Calculations on Ti3Ru4Ni2Al3 (P-3m1, #164) (P-3m1 order with 33% unlike pairs) with LAK (remark: doubtful: it includes the strain energy of another functional's geometry) yield a configurational energy relative to the ordered P-3m1 structure containing 67% unlike pairs of -14.36 meV per atom. Calculations on InGeSb (Cm, #8) with LDA (remark: doubtful: it includes the strain energy of another functional's geometry) yield a formation energy from the elements of 0.08 eV/atom.